First-principles data

compound	case	theory	remark	result
amorphous SiO$_2$ slab carrying 4.1 F atoms per nm² of surface	etch step (*O)2SiF2 + HF(g) + HF(g) → (*O)SiF3 + *OH + HF(g) (HF breaking the Si-O back bond, with a second HF as the proton's relay), Si site, starting coordination 2 F (1.56, 1.58 Å) + 2 O (1.60, 1.61 Å), rupture of the 1.61 Å bond, lateral cell area 1.45 nm²	r2SCAN+rVV10	this method missed its lab check on barriers; a lower adsorbed state, with the proton already passed, may exist; one patch of a glass that a learned potential made; one site of one small amorphous model; the surface is metastable, as it has a lower form	activation barrier (from the adsorbed state) 0.74 eV; overall barrier (largest rise from any state to a later one, desorption included) 0.74 eV
Cu in place of one Ni atom 4.0 Å below the Ni/Si-terminated NiSi(111) surface	axes b < a < c	rev-vdW-DF2	this method missed its lab check on pure metals	substitution energy (Cu taken from solid Cu, Ni returned to ferromagnetic solid Ni) 1.25 eV